{"formula": "wurtzite AlN", "sg": "P63mc", "case": "O on N's site next to Y on Al's site, charge 0, spin 1/2, about C1 symmetry, nucleus: Al with 4 N at 1.86 to 1.90 Å, 3.09 Å from the atom with the most spin", "xc": "r²SCAN on HSE06 geometries", "remark": "this charge is never the stable one; the isotropic part lacks core polarization", "isotropic hyperfine parameter a for ²⁷Al [MHz]": 37.2, "axial part b of the aluminum-27 hyperfine interaction (A∥ = A_iso + 2b) [MHz]": 2.21}
{"formula": "α-Al2O3", "case": "Zr_Al-Si_Al pair, charge +1, spin 1/2, about C1 symmetry, nucleus: Al with 6 O at 1.83 to 2.03 Å, 3.53 Å from the atom with the most spin", "xc": "r²SCAN on HSE06 geometries", "remark": "this charge is never the stable one; the isotropic part lacks core polarization", "isotropic hyperfine parameter a for ²⁷Al [MHz]": 29.0, "axial part b of the aluminum-27 hyperfine interaction (A∥ = A_iso + 2b) [MHz]": 1.35}